LaRh$_2$Ga$_2$ in I4/mmm by DFT-r2SCAN -> EFG V$_{zz}$ (La) -15.7 ×10²¹ V/m², η$_Q$(La) 0.00, modulus of the lanthanum nuclear quadrupole coupling e²Qq/h 78.4 MHz, highest NQR transition frequency for La 16.8 MHz, EFG V$_{zz}$ (Rh) 2.65 ×10²¹ V/m², η$_Q$(Rh) 0.00
MgHfSe$_3$ in Cmc2$_1$ by r2SCAN+rVV10 -> modulus of the hafnium nuclear quadrupole coupling e²Qq/h 478 MHz, highest NQR transition frequency for Hf 102 MHz
Rb$_3$Li$_2$PdF$_9$ in P-3m1 by DFT-r2SCAN -> m$_h$ (∥ ab) 3.7 m₀
BaBiO(BO3) in C2/m by DFT-r2SCAN -> nearest-neighbour B–O distance 1.38 Å, nearest-neighbour Bi–O distance 2.02 Å, nearest-neighbour Ba–O distance 2.84 Å